KNiFeF6 (potassium nickel iron fluoride) in P312 by r2SCAN+U → ρ_calc 3.24 g/cc, energy relative to competing phases 20 meV per atom